Computed values

crystal & system & theory & remark & threshold defect concentration (10% decrease in lattice thermal conductivity κ$_{lat}$, 300 K) [per cm³] & threshold defect concentration (50% decrease in lattice thermal conductivity κ$_{lat}$, 300 K) [per cm³] \\
\hline
gallium mononitride & $\mathrm{Bi_{Ga}}$ center, charge state +2, free-carrier scattering neglected, directionally averaged & HSE06 (partly with r2SCAN force constants) + T-matrix and Boltzmann transport & the same calculation in r2SCAN missed its lab check on dopants that give free carriers; the defect's scattering is probably a little low; from a small supercell, whose images affect the defect strongly & 3.3e+18 & 5.4e+19 \\